| Formula | Case | Theory | Remark | Initial-state O 1s binding energy relative to the average for oxygen in the defect-free film [eV] | ΔEB(O 1s, initial state) with respect to the same site in the defect-free cell [eV] |
|---|---|---|---|---|---|
| low-density amorphous InGaZnO₄ (5.53 g/cm³) | O atom (bonded to 1 In, 1 Ga and 1 Zn; to 1 In, 1 Ga and 2 Zn without the defect; 2.49 Å from the defect) at an O vacancy (charge +2; the missing O was bonded to 2 In and 1 Ga; nearest metals In at 2.4 Å, In at 2.5 Å, Ga at 2.9 Å, Ga at 3.0 Å and Zn at 3.1 Å) | DFT (r2SCAN) | not checked against measurements; a learned potential made the glass; without the cell's charged background, about 0.2 eV higher per unit of positive charge; with the core hole its sign may differ | 0.18 | 0.00 |
| amorphous phase of In-Ga-Zn-O with 3:1:2 cation stoichiometry | O atom (neighbours Ga at 1.90 Å (which has 4 O), Zn at 1.96 Å (3 O), Zn at 2.08 Å (4 O), In at 2.26 Å (5 O); 2.98 Å from the defect) at an O vacancy (charge +2; the missing O was bonded to 1 In and 2 Zn; nearest metals Zn at 2.2 Å, In at 2.6 Å, Zn at 2.9 Å, Zn at 3.2 Å and In at 3.2 Å) | DFT (r2SCAN) | not checked against measurements; a learned potential made the glass; without the cell's charged background, about 0.2 eV higher per unit of positive charge; with the core hole its sign may differ | 1.24 | 0.53 |
| amorphous In-Zn oxide (In:Zn = 1:1) | O atom (bonded to 1 In and 2 Zn; 3.49 Å from the defect) at interstitial H (charge -1; as a hydroxyl; nearest metals Zn at 2.5 Å, Zn at 2.6 Å, Zn at 2.7 Å, In at 2.8 Å and Zn at 3.0 Å) | DFT (r2SCAN) | not checked against measurements; a learned potential made the glass; it may ionize in a larger cell; metals trap two of the electrons, and in HSE06 such forms are almost never as stable as charge +1; includes a lasting rearrangement of the glass; without the cell's charged background, about 0.2 eV higher per unit of positive charge; with the core hole its sign may differ | -0.54 | -0.39 |
| amorphous In-Ga-Zn oxide (In:Ga:Zn = 10:1:1) | O atom (bonded to 4 In; 2.60 Å from the defect) at interstitial H (charge -1; as H on metal; nearest metals In at 1.8 Å, In at 1.8 Å, In at 3.2 Å, In at 3.3 Å and In at 3.5 Å) | DFT (r2SCAN) | not checked against measurements; a learned potential made the glass; usually not the lowest form at this charge; includes a lasting rearrangement of the glass; without the cell's charged background, about 0.2 eV higher per unit of positive charge; with the core hole its sign may differ | -0.09 | -0.24 |